Calculations on polar orthorhombic HfO2 (space group 29) with cation-site Ca at 3.12% and compensating O vacancies on 1.56% of the O sublattice (ε_biax = -1%, (001) film, one Hf31CaO63 SQS, monodomain, axes: 1 long, 3 along P (P = 0 in fluorite)) with r2SCAN+rVV10 yield a frozen-ion piezoelectric stress coefficient e33 of 0.60 C/m2, an internal-strain contribution to the piezoelectric constant e33 of -1.63 C/m2 and a clamped-ion component C33 of the elastic tensor of 454 GPa.
With LAK + defect scattering theory, we obtain for off-center Cl on the Ni site in NiSi (Pnma, No. 62) (remark: not checked against measurements; a host atom left its site as it relaxed) a direction-averaged residual resistivity per atomic percent in the dilute limit of 30.7 μΩ cm per at.%.
With r2SCAN+rVV10, we obtain for a free-standing (010) film of 5 cation layers cut from non-polar orthorhombic (Pbcn) HfO2 (indexed on a 4.9 × 5.7 × 5.2 Å cell, bare) (remark: this method missed its lab check) a relative change in interlayer spacing from the bulk value for cation layers 1 and 2 (layer 1 at the surface, mean of the two faces) of -2.1 % and a relative change in interlayer spacing from the bulk value for cation layers 2 and 3 (layer 1 at the surface, mean of the two faces) of -0.6 %.
Calculations on the reaction N-[C3H7Cl2Si]* + Hf(NMe2)4 → N-Hf(NMe2)3* + [C3H7Cl2Si]NMe2 (Hf(NMe2)4 = tetrakis(dimethylamido)hafnium) at a full inhibitor layer of trichloro(propyl)silane (bound by Si(nPr)Cl3 + H* → SiC3H7Cl2* + HCl; 2.6 per nm²), less one molecule per cell, on amorphous Si3N4 with 4.3 NH2 and 4.3 NH per nm² (1.16 nm² cell) with r2SCAN+rVV10 (remark: not checked against measurements; its edge-sharing tetrahedra may be unusually reactive; one patch of a glass that a learned potential made; the slab has a lower form) yield a ΔE, separated reactants → adsorbed products of -0.50 eV.
With r2SCAN+rVV10, we obtain for 4H-SiC(0001), with one H on each top Si atom, after adsorbing 2.0 H per nm² (surface unit cell of 0.98 nm²) (remark: a rebuilt layer, which a real surface needn't reach; from a provisional projection; on the hexagonally stacked one of this polytype's two terraces) an initial-state average ICOHP of the back bonds to Si left unbroken, for surface C that gains 1 added H neighbors of -7.02 eV and a final-state average ICOHP of the unbroken back bonds to Si of surface C atoms having 1 added H neighbors of -6.90 eV.
With r2SCAN+rVV10, we obtain for Y,F-codoped polar orthorhombic HfO2 (Pca2₁) with Y on 6.25% of cation sites and F on 3.12% of anion sites (fully relaxed, single Hf30Y2O62F2 SQS) an ECN(F) of 3.0 and an average bond length of F of 2.203 Å.
With rev-vdW-DF2, we obtain for the sublimation 1/2 Ga2(OSiMe3)2Cl4(s) → GaC3Cl2H9OSi(g) (molecular crystal, space group P21/c, Z = 2 in the primitive cell, hypothetical structure based on the Al analogue) (remark: this method missed its lab check on differences between like compounds; probably too high, as the crystal has no thermal expansion or disorder) an entropy of sublimation at 298 K and 1 bar of 220 J/(mol K).
Calculations on the aqueous equilibrium [Sc(H2O)7]³⁺ + F⁻ ⇌ [ScF(H2O)5]²⁺ + 2 H2O with r2SCAN-D4/SMD//B3LYP-D4 with no outer waters (remark: the same calculation in ωB97M-V/SMD missed its lab check; the method's mean absolute error on like measurements is 8.8 log units) yield a log₁₀ K_bind (25 °C) of 26.4.
With ωB97M-V/SMD//B3LYP-D4, we obtain for the aqueous reaction H3PO4 + H4O6Si2 (SMILES O[Si]1(O)O[Si](O)(O)O1) → Si(OH)2(OSi(OH)3)(OP(O)(OH)2) (pure water as a continuum only, non-dissociated solutes at 1 mol/L) (remark: checked against only a few measurements) a ΔG of reaction (25 °C) of -81.7 kJ mol⁻¹ and an electronic reaction energy ΔE of -136.7 kJ mol⁻¹.
Calculations on the reaction Zn* + F* + CF3COOH(g) → Zn(CF3COO)* + HF(g) at a top Zn atom (originally bonded to 4 F and 1 O) on fluorinated wurtzite ZnO(10-10), with 11.9 F per nm² (1.34 nm² cell) with HSE06-D3(BJ)//r2SCAN+rVV10 (remark: not checked against measurements; the surface is metastable, as it has a lower form) yield a reaction energy of the ligand's uptake of -0.25 eV.
Calculations on a single Ir adatom at a close-packed step of fcc Co(100) with transition-state theory on r2SCAN+rVV10 with RPBE's prefactor (remark: this method missed its lab check on barriers; the adatom is metastable, as it's lower once it enters or rearranges the surface; the prefactor is assumed, and may be tenfold off) yield an exchange rate per path for step descent at 25 °C of 1.4 s⁻¹, an exchange rate per path for step descent at 100 °C of 410 s⁻¹, an exchange rate per path for step descent at 250 °C of 250000 s⁻¹ and an exchange rate per path for step descent at 400 °C of 8.9e+06 s⁻¹.
With HSE06, we obtain for interstitial Ru (Ru_i) in cubic Y2O3 (Ia-3, No. 206) (each chemical potential set to the energy per atom of the pure element) (remark: a lower state may be missing; a hybrid suits this metal reservoir poorly; not checked against measurements) a defect formation energy ΔH_D,q (q = 0, E_F = E_V) of 4.90 eV and a defect formation energy ΔH_D,q (q = -2, E_F = E_V) of 14.59 eV.
With HSE06-D3//r2SCAN+rVV10, we obtain for PH3 on Si(100)-(2×1) where every dimer carries one OH on one atom and one H on the other, the OH always on the same side of the row (adsorbed as the whole molecule, 0.85 per square nanometre) (remark: not checked against measurements) an energy of adsorption, negative when adsorption is favorable of -0.39 eV.
With PBE0-D3(BJ)//ωB97X-D3(BJ), we obtain for dissociative electron attachment to gas-phase ZnF(NH2) yielding F⁻ and Zn(NH2) (remark: not checked against measurements) a 0 K thermochemical limit for the reaction of 2.01 eV.
With r2SCAN+rVV10, we obtain for an N atom (bonded to 2 H and C, and to Al of the surface) of intact adsorbed aniline on clean α-Al2O3(0001) (surface coverage 0.73 nm⁻²) a N–H bond length of 1.02 Å, a N–C bond length of 1.44 Å, a nitrogen–aluminum bond distance to the surface of 2.03 Å and a vertical distance above the highest heavy atom of the adsorbate-free surface of 2.3 Å.
With r2SCAN+rVV10//rev-vdW-DF2, we obtain for AlH(CH3) adsorbed on Al/Rh-terminated RhAl(110) (remark: the same calculation in rev-vdW-DF2 missed its lab check; a bond is so stretched that an adsorbate may be little more than its pieces) a formation energy relative to Al(s) and CH4(g) of -1.55 eV.
With r2SCAN+rVV10//rev-vdW-DF2, we obtain for the reaction Mo(NH2)* → Mo(NH)* + H* on Mo/N-terminated β-Mo2N(001) (remark: the same calculation in rev-vdW-DF2 missed its lab check) an activation energy (E_a) relative to the adsorbed reactant state of 1.41 eV.
Calculations on the gas-phase reaction SeH(iPr) → SeH2 + propene with CCSD(T)//PBE0-D3(BJ) (remark: not checked against measurements) yield a one-step enthalpic barrier at 298 K of 238.8 kJ mol⁻¹.
Calculations on LaPd (Cmcm, No. 63) with LAK (remark: not checked against measurements) yield a Fermi surface area (both spin channels included) of 24.5 Å⁻², an average Fermi velocity of 5.78 ×10⁵ m/s and a g(E_F), electronic density of states per atom at the Fermi level of 0.695 states/(eV atom).
With ωB97X-D3(BJ), we obtain for gaseous Zr(OMe)4(CO) (name: carbonyltetramethoxozirconium) an energy of zero-point vibrations of 4.683 eV.
Calculations on the gas-phase dissociative electron attachment e⁻ + VO(OiPr) → VO + OiPr⁻ with B2GP-PLYP-D3(BJ)//ωB97X-D3(BJ) (remark: not checked against measurements) yield a 0 K thermochemical limit for the reaction of 2.31 eV.
With r2SCAN+rVV10, we obtain for the reaction [C5H14NSi]* + HfCp2Me2 → Me* + [C5H14NSi]Hf(C5H5)2Me* (HfCp2Me2 = bis(cyclopentadienyl)dimethylhafnium) at a full inhibitor layer of (dimethylamino)trimethylsilane (bound by SiMe3(NMe2) → SiC5H14N* + ½ H2; 2.0 per nm²) on bare W(110) slab (1.48 nm² surface unit cell) (remark: not checked against measurements; from a constrained structure, not a true saddle) a ΔE‡ relative to the separated reactants of 1.34 eV and an activation energy from the adsorbed state of 1.99 eV.
With r2SCAN on r2SCAN+rVV10 geometries, we obtain for a C atom (bonded to 3 H and N; one of 2 alike) of gaseous 1-dimethylamino-2-propanol (Hdmap) (isolated, in vacuum) a ground-state q_Bader(C) of 0.51 e and an atoms-in-molecules (AIM) charge on C with the core vacancy present and its charge counted of -0.75 e.
Calculations on the reaction Ru(chd)(CO)3 → Ru(chd)(CO)2* + CO* (Ru(chd)(CO)3 = tricarbonyl(1,3-cyclohexadiene)ruthenium) on bare Pt(111) slab (1.07 nm² surface unit cell) with r2SCAN+rVV10 (remark: not checked against measurements; its electronic state is in doubt) yield a reaction energy before product desorption, relative to the separated reactants, with the surface annealed of -4.30 eV.
With PBE0-D3(BJ), we obtain for the gas-phase reaction SiH3N(CH3)2 → SiHN(CH3)2 + H2 (remark: the same calculation in ωB97M-V missed its lab check on main-group barriers) an enthalpy barrier at 298 K for one step of 241.6 kJ mol⁻¹ and an entropy change on activation at 298 K and 1 bar, one step of 5 J/(mol K).
With harmonic transition-state theory on rev-vdW-DF2, we obtain for the reaction AlH(iPr-amd)* → AlH* + iPr-amd* on Al/Ni-terminated NiAl(110) (iPr-amd: N,N'-diisopropylacetamidinate) (remark: this method missed its lab check on barriers; the saddle has no imaginary mode on a rigid slab) a log10(k_1/s⁻¹), forward step, T = 200 °C of -8.2, a log10(k_1/s⁻¹), forward step, T = 300 °C of -4.8, a log10(k_1/s⁻¹), forward step, T = 400 °C of -2.4 and a base-10 logarithm of the per-site reverse rate constant in s⁻¹ at 300 °C and unit coverages of 3.8.
Calculations on CH3N(CH2)CH2* → CH3N(CH)CH2* + H* on Ni(111) with optB88-vdW//rev-vdW-DF2 (remark: the same calculation in rev-vdW-DF2 missed its lab check) yield an activation energy (E_a) relative to the adsorbed reactant state of 0.60 eV.
With r2SCAN+rVV10, we obtain for monoclinic HfO2 (P21/c) alloyed with Ti at 37.5% of the metal sites (fully relaxed, single Hf20Ti12O64 SQS) a mean static dielectric constant at fixed strain of 23.5, an ε_min^S (static, smallest principal value) of 17.2, an ε_2^S (static, ε_1^S ≤ ε_2^S ≤ ε_3^S, principal values) of 24.0 and a highest principal static relative permittivity at constant strain of 29.3.
With PBE0-D3(BJ)//ωB97X-D3(BJ), we obtain for the Se(NH2)⁻ + Br dissociation channel of electron attachment to an isolated SeBr(NH2) molecule (remark: not checked against measurements) a 0 K thermochemical limit for the reaction of 0.90 eV.
Calculations on Si on Sn's site in rutile SnO2 (P42/mnm) (neutral, 1e20 defects/cm³, 300 K, relaxation-time approximation) with PBEsol (partly with r2SCAN force constants) + T-matrix and Boltzmann transport (remark: the same calculation in r2SCAN missed its lab check) yield a frequency below which phonons carry 50% of the heat of 2.6 THz and a Λ_ph at 50% cumulative κ_ph of 67 nm.
Calculations on a free-standing slab model of the anatase (I41/amd) TiO2 (112) surface containing 6 cation layers (H2O adsorbed on both faces, 4 per 29 Å² on each) with r2SCAN+rVV10 (remark: not checked against measurements; some molecules are loosely bound and turn easily; sensitive to the arrangement of H) yield an absolute electrostatic potential energy difference between the vacuum regions on either side of the slab of 0.00 eV and an IE shift vs. bare film (from bulk E_v, avg. of both faces) of -0.90 eV.
Calculations on Cr substituting for Sc (Cr_Sc) in Al3Sc (Pm-3m, No. 221) with RPBE yield a local magnetic moment of the Cr defect atom, positive when parallel to the cell's total moment of 2.76 Bohr magnetons.